Simulation summary

clean (110) surface of tungsten, surface W atom (bonded to 10 W, and to F and B of the adsorbate; 0.1 Å above the adsorbate-free surface's top heavy atom; one of 3 alike) beside intact adsorbed BF3, coverage 0.88 per nm² | r2SCAN ΔSCF on r2SCAN+rVV10 geometries (remark: its lab check passed, but had no case like this) | binding energy of the W 4f7/2 photoemission line (zero at the Fermi level, calibrated using one measured line) 31.39 eV | W 4f7/2 BE shift from the substrate signal 0.00 eV | initial-state contribution to the W 4f7/2 core-level shift relative to the substrate peak 0.17 eV | final-state term of ΔEB(W 4f7/2) relative to the substrate peak -0.17 eV